First-principles data

compound & symmetry & system & theory & result \\
\hline
Al3BaZn & I4mm & tin-for-aluminum substitution (5-fold site), substitution level 1/15 & GGA-PBEsol & ΔE_sub -0.50 eV \\
nickel carbide & R-3c & - & GGA-PBEsol & DOS near E_F (about ±0.4 eV) 0.615 states/eV per atom \\
RuTa3(110) surface & Fm-3m & film thickness 6.8 Å & GGA-PBEsol & specific surface energy 2.91 J m⁻² \\
TaTi2Si3 & P2/m & (100) surface, 11.2 Å film & r²SCAN & nearest-neighbor distance averaged over all atoms 2.563 Å; extent of the slab's atomic coordinates along the surface normal 10.06 Å; closest atom–atom distance 2.509 Å \\